Computed values

1. Si(100)-(2×1), with one NH2 and one H on each dimer, and every NH2 on the same side of the row, band of the symmetric N-H stretch of NH2 bonded to Si (4 modes per cell) at the reacting site before the step N-H* + HfCl4 → N-HfCl3* + HCl, 1.2 nm² cell: rev-vdW-DF2 (remark: not checked against measurements) absolute IR intensity A per cell (E-field perpendicular to the surface) 12 km/mol
2. amorphous SiO2 with 4.1 OH per nm², band of the antisymmetric C-H stretch of CH3 bonded to O (6 modes per cell) at the reacting site before the step O-H* + O-Hf(OMe)3* → (O)2Hf(OMe)2* + MeOH (earlier: Hf(OMe)4 monomer binds at O-H and loses OMe as MeOH), 1.5 nm² cell: PBEsol (remark: not checked against measurements; one small patch, and a learned potential made the glass; rough, from few k-points) infrared intensity per cell, sum of the two in-plane polarizations 150 km/mol